gas-phase reaction Ni(EtCp)2 + H2O → Ni(EtCp)(OH) + EtCpH by ωB97M-V//PBE0-D3(BJ) (remark: not checked against measurements; the saddle lies below the separated products; the barrier from the reactants' complex may be much higher) → H_TS − ΣH(separated reactants) at 298 K, one step 94.2 kJ/mol, apparent Gibbs free energy barrier of the single step at 298 K and 1 bar, relative to infinitely separated reactants 140 kJ/mol, apparent Gibbs free energy barrier of the single step at 500 K and 1 bar, relative to infinitely separated reactants 172 kJ/mol, apparent Gibbs free energy barrier of the single step at 700 K and 1 bar, relative to infinitely separated reactants 204 kJ/mol
an adatom of In on free-standing monolayer InSe by HSE06 (remark: a shallow level, mostly set by the cell's size; depends on the cell's size; such values missed their lab check) → transition level ε(1+/0) measured from the VBM 1.90 eV, donor ionization energy (1+/0) 0.37 eV, (+1/0) charge transition level relative to the vacuum level -4.54 eV
non-crystalline HfO2 layer over a non-crystalline InGaZn4O7 underlayer, O atom (bonded to 2 Zn at 1.95 to 2.10 Å, 1 In at 2.12 Å and 1 Hf at 2.29 Å; 0.9 Å into the amorphous InGaZn4O7 from the interface) in a stack by HSE06 ΔSCF (remark: atoms' shifts narrowly missed their lab check; one small model of the interface) → O 1s binding energy shift relative to the average inside the amorphous InGaZn4O7 0.09 eV
methylated amorphous SiO2 (a model of SiOCH), with 2.8 Si-CH3 and 1.4 OH per nm², reaction MeSH → SMe* + H* (by S-H scission, opening one of the surface's Si-O bonds; MeSH = methanethiol), 1.45 nm² cell, gas at 10 Pa by transition-state theory on optB88-vdW//r2SCAN+rVV10 (remark: r2SCAN+rVV10 missed its lab check on sticking probabilities; one patch of a glass that a learned potential made; the product can fall back, so it assumes a further step that takes 1 s; the slab may have a lower form) → log10 of the net turnover frequency in s⁻¹ at 150 °C, neglecting competing reactions -11.9, log10 of the net turnover frequency in s⁻¹ at 250 °C, neglecting competing reactions -12.1, log10 of the net turnover frequency in s⁻¹ at 350 °C, neglecting competing reactions -12.3, log10 of the net turnover frequency in s⁻¹ at 450 °C, neglecting competing reactions -12.4
otherwise H-saturated Si(001)(2×1), reaction BH2* + H* → BH* + H2(g) (elimination from an adsorbed fragment; the group's H leaves with the other site's H) at neighbouring atoms of two dimers in one row (Ge-BH2 and Ge-H), cell cross-section 2.36 nm² parallel to the surface by r2SCAN+rVV10 (remark: not checked against measurements; other bonds change too; the path's product lies well above the lowest; the surface rearranged as it relaxed) → reaction energy to the separated products 2.06 eV, energy change of reaction up to the adsorbed products 2.00 eV, energy cost of desorbing the gaseous product from the surface 0.06 eV
rock-salt Al0.67Sc0.33N with 12.5% of the cations replaced by Mg and 4.17% of the N atoms removed for charge neutrality, zero external stress, random alloy modelled by one Al26Sc16Mg6N46 SQS by r2SCAN+rVV10 (remark: this method missed its lab check) → relative energy (wurtzite phase = 0) 3.4 meV per formula unit
O in place of one N atom in the top plane of the TiN(100) surface by rev-vdW-DF2 → height of O relative to the top atomic plane of the clean surface -0.01 Å, O off-centering distance 0.01 Å, distance between O and the closest Ti atom 2.21 Å, atoms-in-molecules (AIM) charge of oxygen -1.37 e, largest atomic displacement in the host lattice 0.10 Å
dissociative electron capture by gaseous GeBr3 to give GeBr2 + Br⁻ by PBE0-D3(BJ)//ωB97X-D3(BJ) (remark: not checked against measurements) → E_th (thermochemical, 0 K) -1.65 eV